DFT results

Task: estimate the optB88-vdW result for a V_Pb^{×} center (site 2 of 2) in Pb3Zr2TiO9 in Amm2 (30-atom host supercell, chemical potentials taken from the elemental phases) (remark: doubtful: it includes the strain energy of another functional's geometry).
Answer: defect formation enthalpy ΔHf 5.0 eV

Q: What does PET-MAD-S 1.6 (machine-learned potential) give for a V_Zn^{×} center in Y4ZnN3 in P63/mmc (48-atom host supercell, chemical potentials taken from the elemental phases)?
A: The defect formation enthalpy ΔHf is 0.8 eV.

Task: estimate the MACE-MPA-0+D3(BJ) (machine-learned potential) result for a Te_Se^{×} center (site 2 of 3) in In2Ga2Se3Te in Cm (48-atom host supercell, chemical potentials taken from the elemental phases).
Answer: defect formation enthalpy ΔHf 0.6 eV

Q: What does HSE06 give for a V_Ir^{×} center in La2MnIr3 in R-3m (24-atom host supercell, chemical potentials taken from the elemental phases) (remark: doubtful: it includes the strain energy of another functional's geometry)?
A: The defect formation enthalpy ΔHf is 2.4 eV.

Task: estimate the PBEsol result for a neutral Sb vacancy in Au3Sb2 in P21/c (30-atom cell, Sb-rich).
Answer: defect formation enthalpy ΔHf 1.2 eV

Q: What does WC give for a neutral N interstitial in Zr2Rh3Si in R-3m (24-atom cell, from the pure elements) (remark: doubtful: it includes the strain energy of another functional's geometry)?
A: The defect formation enthalpy ΔHf is -0.6 eV.

Task: estimate the AM05 result for a neutral Ag interstitial in RuAgF6 in R-3 (32-atom cell, from the pure elements).
Answer: defect formation enthalpy ΔHf 0.6 eV

Q: What does PBEsol give for a Ga_Sb^{×} center (site 4 of 4) in In5GaAs2Sb4 in P1 (36-atom host supercell, chemical potentials taken from the elemental phases)?
A: The defect formation enthalpy ΔHf is 1.1 eV.

Q: What does PBEsol give for a V_In^{×} center (site 3 of 3) in InAlP2 in Pmm2 (24-atom host supercell, chemical potentials taken from the elemental phases)?
A: The defect formation enthalpy ΔHf is 4.4 eV.

Q: What does PBEsol give for a neutral Na vacancy in CsNaHgS2 in C2/m (30-atom cell, from the pure elements)?
A: The defect formation enthalpy ΔHf is 3.0 eV.

Q: What does PET-MAD-S 1.6 (machine-learned potential) give for a neutral Ag-on-Al antisite in ScAgCuAl in F-43m (32-atom cell, from the pure elements)?
A: The defect formation enthalpy ΔHf is 0.7 eV.

Task: estimate the PBEsol result for a neutral Zr vacancy (site 1 of 3) in Zr7TiN8 in P4/mmm (32-atom cell, from the pure elements) (remark: doubtful).
Answer: defect formation enthalpy ΔHf 3.8 eV

Task: estimate the r²SCAN result for a V_Bi^{×} center in CoCuSnBi in P3m1 (36-atom host supercell, chemical potentials taken from the elemental phases).
Answer: defect formation enthalpy ΔHf 2.2 eV

Task: estimate the HSE06 result for a Fe_Si^{×} center in TiFeSi in Pnma (24-atom host supercell, chemical potentials taken from the elemental phases) (remark: doubtful: it includes the strain energy of another functional's geometry).
Answer: defect formation enthalpy ΔHf 5.0 eV

Task: estimate the r2SCAN+SOC result for a V_N^{×} center in Ti2SnN in P63/mmc (32-atom host supercell, chemical potentials taken from the elemental phases).
Answer: defect formation enthalpy ΔHf 4.1 eV

Q: What does HSE06 give for a V_Pt^{×} center in PtCuAl2 in Fm-3m (32-atom host supercell, chemical potentials taken from the elemental phases) (remark: doubtful: it includes the strain energy of another functional's geometry)?
A: The defect formation enthalpy ΔHf is 3.4 eV.